Calculations on Cd5Se5TeZn (Pmm2, #25) with DFT (LDA) yield a calculated largest energy gap near the Fermi level of 0.264 eV and a calculated highest occupied to lowest unoccupied eigenvalue gap of 0.264 eV.
Calculations on CuNiP2Sr2 (P-6m2, #187) with PBEsol+DMFT yield a largest long-lived d-shell local moment in the paramagnetic state of 0.172 μB and a max. instantaneous d moment of 0.955 μB.